{"compound": "RbSbO2", "space_group": "C2/c", "method": "HSE06 hybrid DFT", "formation energy [eV/atom]": -1.48}
{"compound": "Cs2LuBrF4", "space_group": "P4/mmm", "method": "HSE06 hybrid DFT", "calculated band gap [eV]": 5.13}
{"compound": "CuZnInF6", "space_group": "R3", "method": "r2SCAN meta-GGA", "volume [Å³/atom]": 13.2}
{"compound": "Li5MgAlSi", "space_group": "R3m", "method": "r2SCAN meta-GGA", "net magnetic moment [μB/atom]": 0.00}
{"compound": "Sc2ZrO5", "space_group": "P-1", "method": "r2SCAN meta-GGA", "static dielectric constant": 20.9}
{"compound": "SrNiGe3", "space_group": "I4mm", "method": "r2SCAN meta-GGA", "phonon-limited resistivity at 300 K along the best direction in r2SCAN [μΩ cm]": 17.77, "ratio of the highest to the lowest resistivity by direction in r2SCAN": 1.55, "phonon-limited resistivity at 77 K by Ziman's formula [μΩ cm]": 3.26, "rise of the phonon-limited resistivity with temperature at 300 K in r2SCAN [% per K]": 0.36, "Drude lifetime of the electrons at 300 K in r2SCAN [fs]": 10.5, "plasma energy in r2SCAN [eV]": 4.82}
{"compound": "RbTaB2O6", "space_group": "Cm", "method": "r2SCAN meta-GGA", "shear modulus [GPa]": 29, "Young's modulus [GPa]": 78}
{"compound": "Hf2NCl2", "space_group": "R-3m", "method": "r2SCAN+rVV10", "net magnetic moment [μB/atom]": 0.00}
{"compound": "CsBi4F13", "space_group": "I-4", "method": "at 0 K, r2SCAN", "largest clamped Pockels coefficient r [pm/V]": 3.62, "clamped n³r in the best direction [pm/V]": 18.5, "largest clamped n³r over the permittivity along the field [pm/V]": 0.85}
{"compound": "silver tetraiodozincate", "space_group": "Pmn2_1", "method": "r2SCAN+rVV10", "mean electron effective mass [m_e]": 0.26}
{"compound": "TlBa2NbO6", "space_group": "Fm-3m", "method": "G0W0 from r2SCAN, before the exciton", "calculated band gap by G0W0, before the exciton [eV]": 4.01}
{"compound": "LiCa3NbN4", "space_group": "Pnna", "method": "r2SCANh", "formation energy [eV/atom]": -1.20}